Simulation summary

DFT (LDA) run on Sr2Rh4BiSb3 in C222, neutral Rh vacancy (site 2 of 3), 30-atom cell, from the pure elements (remark: doubtful: it includes the strain energy of another functional's geometry) finished: defect formation energy = 0.57 eV
DFT-r2SCAN run on Cu₃Sr₅ in Fmmm, orthorhombic, V_Cu⁰ defect (8-fold site), supercell of 32 atoms, under copper-rich conditions finished: defect formation energy = 0.27 eV
r2SCAN+D3(BJ) run on Hf3SnSSe7 in P3m1, neutral Sn-on-Hf antisite (site 3 of 3), 36-atom cell, from the pure elements finished: defect formation energy = 3.84 eV
r2SCAN+SOC run on Zr₃Y₅N₈ in R3̄m, rhombohedral, V_N⁰ defect (next to 3 Y and 3 Zr), pure-element reservoirs, 32-atom supercell (remark: doubtful: it includes the strain energy of another functional's geometry) finished: defect formation energy = 4.33 eV
DFT (LDA) run on Al₂InN₃ in Cc, monoclinic, V_N⁰ defect (site 2 of 3), pure-element reservoirs, 36-atom supercell (remark: doubtful: it includes the strain energy of another functional's geometry) finished: defect formation energy = 4.79 eV
DFT-HSE06 run on Ga₃In₂AsSb₄ in Imm2, orthorhombic, V_In⁰ defect (next to 2 As and 2 Sb), pure-element reservoirs, 30-atom supercell (remark: doubtful: it includes the strain energy of another functional's geometry) finished: defect formation energy = 3.20 eV
DFT-HSE06 run on In7P5Sb2 in P1, neutral P-on-Sb antisite (site 1 of 2), 28-atom cell, from the pure elements (remark: doubtful: it includes the strain energy of another functional's geometry) finished: defect formation energy = -0.23 eV
rSCAN run on ScFeAl5 in P4/mmm, neutral Sc-on-Al antisite (12-fold site), 28-atom cell, from the pure elements (remark: doubtful: it includes the strain energy of another functional's geometry) finished: defect formation energy = 1.25 eV